Simulation summary

With r2SCAN+rVV10, we obtain for RaTe₃ in P4̄2₁m a mean electron mass of 0.69 m_e.
With r2SCAN+rVV10, we obtain for BaCuInSe₃ in Cmcm a mean electron mass of 0.16 m_e.
With r2SCAN+U, we obtain for K₂MnU₃O₁₂ in R3̄m a mean electron mass of 5.90 m_e.
Calculations on PbIn₂PaCl₈ in P2/m with r2SCAN+rVV10 yield a mean electron mass of 37.00 m_e.
Calculations on Rb3Tm2SbTe6 in C2/m with r2SCAN+rVV10 yield a mean electron mass of 1.40 m_e.
Calculations on ordered Cs₀.₇₅Rb₀.₂₅O₂ in I4̄2m with r2SCAN+rVV10 yield a mean electron mass of 26.00 m_e.
Calculations on CaLa₂FeO₆ in P1̄ with r2SCAN+U yield a mean electron mass of 2.50 m_e.
Calculations on CsK₄CuAs₂ in P6₃/mmc with r2SCAN+rVV10 yield a mean electron mass of 0.26 m_e.
With r2SCAN+rVV10, we obtain for Rb₂CaZrSe₄ in P2/m a mean electron mass of 0.65 m_e.
With r2SCAN+rVV10, we obtain for Na₂Ru(OH)₆ in P3̄ a mean electron mass of 17.00 m_e.
Calculations on BiSbS₃ in C2/m with r2SCAN+rVV10 yield a mean electron mass of 0.87 m_e.
With r2SCAN+rVV10, we obtain for Rb₃La₃US₈ in R3̄m a mean electron mass of 3.00 m_e.
With r²SCAN, we obtain for TlSc(SO₄)₂ in P3̄m1 a mean electron mass of 1.60 m_e.
With r2SCAN+U, we obtain for Ni(SeO₃)₂ in P2₁/c a mean electron mass of 1.70 m_e.
With r2SCAN+U, we obtain for Sr₂YMn₂GaO₇ in Ima2 a mean electron mass of 0.65 m_e.
Calculations on RbLiGeF₆ in P312 with r²SCAN yield a mean electron mass of 0.68 m_e.
With r²SCAN, we obtain for orthorhombic KCdF₃ in Pnma a mean electron mass of 0.50 m_e.
With r2SCAN+rVV10, we obtain for C₁₄H₁₅BrO in P2₁ a mean electron mass of 9.60 m_e.
With r²SCAN, we obtain for InAlTeO₆ in P3̄1c a mean electron mass of 0.31 m_e.
Calculations on Ga₂SiTe in I4̄2d with r2SCAN+rVV10 yield a mean electron mass of 0.37 m_e.
Calculations on Fe2PaVO8 in I-4m2 with r2SCAN+U yield a mean electron mass of 9.50 m_e.
With r2SCAN+rVV10, we obtain for MgSe in P4₂/mnm a mean electron mass of 0.23 m_e.
With r2SCAN+rVV10, we obtain for C₁₄H₁₂O₆S₃ in C2/c a mean electron mass of 2.60 m_e.
Calculations on Zn₃P₂ in Ia3̄ with r²SCAN yield a mean electron mass of 0.29 m_e.
With r2SCAN+rVV10, we obtain for Ba₄BiAsBr₂ in P2/m a mean electron mass of 0.45 m_e.
Calculations on Rb3HoSb2Te6 in C2/m with r2SCAN+rVV10 yield a mean electron mass of 0.46 m_e.
Calculations on BaSr₂H₆ in Immm with r²SCAN yield a mean electron mass of 0.54 m_e.
With r²SCAN, we obtain for Na₃Tl₃OsO₈ in C2/m a mean electron mass of 0.84 m_e.
Calculations on BeBr2 in Ibam with r2SCAN+rVV10 yield a mean electron mass of 0.55 m_e.
With r2SCAN+U+rVV10, we obtain for Cs₂PbNiCl₆ in Fm3̄m a mean electron mass of 4.30 m_e.
With r2SCAN+rVV10, we obtain for Fr₂CaBr₂Cl₂ in I4/mmm a mean electron mass of 0.36 m_e.
Calculations on Li4Y3VO8 in C2 with r2SCAN+U yield a mean electron mass of 40.00 m_e.